Compound & Space group & Case & Method & Result \\
\hline
Mg3HgS4 & P3m1 & - & PET-OMat-S (machine-learned potential) & incompressibility 54 GPa \\
Be5Sc & P6/mmm & - & RPBE & E$_{form}$ -0.19 eV per atom \\
NaLiCu$_2$Te$_2$ & P$\bar{3}$m1 & - & WC & E$_{form}$ -0.47 eV per atom \\
ordered GaSb$_{0.25}$As$_{0.75}$ & P$\bar{4}$3m & +1.5% strain applied along the [110] axis & GFN1-xTB (tight binding) & ΔE vs. the undeformed cell 1.205 meV/atom; σ$_{uniaxial}$ (tensile > 0) 1.026 GPa \\